DFT results

Task: estimate the r2SCAN result for monoclinic AuO (P2₁/c, monoclinic) (remark: doubtful: two programs disagree under PBEsol).
Answer: formation energy per atom -0.1 eV/atom

Q: What does MS-PBEl give for cubic CsN₄RbV₂ (F4̄3m, cubic) (under biaxial strain of -3.6% in the (001) plane, other dimensions fixed)?
A: The E_strained − E_unstrained is 37.01 meV/atom and the average in-plane normal stress (+ tensile, − compressive) is -9.358 GPa.

Task: estimate the PBEsol result for tetragonal NbP₂Si₂Zr (P4mm, tetragonal).
Answer: formation energy per atom -0.8 eV/atom

Task: estimate the r2SCAN result for tetragonal O₆Pb₂ReZn (I4/m, tetragonal).
Answer: total magnetic moment per atom 0.1 μ_B/atom

Q: What does PBEsol give for CaCuAsF (P4/nmm) (+0.5% uniaxial strain along [100])?
A: The volume per atom is 16 Å³/atom.

Q: What does PET-MAD-S 1.6 (machine-learned potential) give for MgY3Ga2 (P4/mmm)?
A: The polycrystalline shear modulus in the Voigt-Reuss-Hill approximation is 24.55 GPa, the E_VRH is 64.13 GPa, the elastic stiffness c11 is 76.41 GPa, the elastic stiffness c12 is 46.73 GPa, the elastic stiffness c13 is 46.02 GPa and the elastic stiffness c33 is 67.32 GPa.

Q: What does mBEEF give for tetragonal Ac₂HfN₂O₂ (I4/mmm, tetragonal)?
A: The formation energy per atom is -2.6 eV/atom.

Q: What does RPA@PBEsol give for cubic Ag₃V (Pm3̄m, cubic) (remark: doubtful: it includes the strain energy of another functional's geometry)?
A: The formation energy per atom is 0.3 eV/atom.